Computed values

We ran r²SCAN on InAl5P2As4 (P1) and found that its a is 4.009 Å, its cell length b is 6.586 Å and its unit-cell parameter c is 10.60 Å.
We ran GGA-PBEsol on RbScIn2Cl6 (R3) and found that its a is 7.598 Å and its unit-cell parameter c is 18.94 Å.
When S substituting for O (S(O)) in β-CeZnPO (1 in 8) is calculated with GGA-PBEsol, the a is 3.979 Å, the unit-cell parameter c is 30.63 Å, the average distance from the impurity site to the 4 nearest atoms is 2.589 Å and the volumetric strain based on volume per atom is 3.036 %.
We ran r²SCAN on Pb substituting for Al (Pb(Al)) (site 1 of 3) in Ag4Al3 (I4mm) (1 in 15) and found that its a is 2.884 Å, its unit-cell parameter c is 28.77 Å, its average distance from the impurity site to the 12 nearest atoms is 3.052 Å and its volumetric strain based on volume per atom is 2.774 %.
We ran r²SCAN on ScPd5Si (P4/mmm) and found that its a is 3.947 Å and its unit-cell parameter c is 6.943 Å.
When Hf substituting for Zr (8-fold site) in Zr5Pb3 (P63/mcm) (5% Hf) is calculated with r²SCAN, the a is 8.620 Å, the unit-cell parameter c is 5.866 Å, the average distance from the impurity site to the 8 nearest atoms is 3.005 Å and the volumetric strain based on volume per atom is -0.198 %.
We ran HSE on N substituting for O (N(O)) (2-fold site) in MnSeO4 (Pnma) (3.12% N) (remark: not the ground state) and found that its a is 9.156 Å, its cell length b is 7.108 Å, its unit-cell parameter c is 5.044 Å, its average nearest-neighbor distance at the doped site is 1.674 Å and its volumetric strain based on volume per atom is -0.644 %.
We ran r²SCAN on In2Ga4As5Sb (Pm) and found that its a is 7.241 Å, its cell length b is 4.155 Å and its unit-cell parameter c is 10.22 Å.